Calculated properties

Task: estimate the r2SCAN+rVV10 result for tetragonal Al2 Si1 Zn1(101) [P4/mmm].
Answer: γ_surf 0.84 J/m2

Q: What does Boltzmann equation in the hybrid HSE06 give for rhombohedral B2 O6 Sn1 Zn1 [R-3]?
A: The κC/(κP + κC) at 300 K (phonon BTE, HSE06) is 2.94 %, the lattice thermal conductivity anisotropy ratio κ_max/κ_min at 300 K (BTE, HSE06) is 1.39, the κL along the lowest-κL direction (HSE06, 300 K) is 7.15 W/m-K, the HSE06-BTE average phonon linewidth normalized by frequency at 300 K is 1.31 % and the direction-averaged lattice thermal conductivity κ_lat at 300 K from the HSE06 phonon BTE is 8.99 W/m-K.